Computed values

1. rutile TiO2 with 6 Hf for Ti in 8 formula units, one quasi-random cell, stress-free, space group Cm, the ideal rutile cell's axes a ≤ b: DFT (PBEsol) (remark: the same calculation in PBEsol on the r2SCAN+rVV10 structure missed its lab check) optical permittivity along a 5.03, optical permittivity along b 5.03, optical permittivity along c 5.77